Simulation summary

GW (G₀W₀@PBE) gives cubic ZnSe (-2% (001) biaxial strain) a calculated minimum direct band gap of 2.379 eV. Measurements on unstrained ZnSe (F-43m) find a band gap of 2.6 eV (0 K).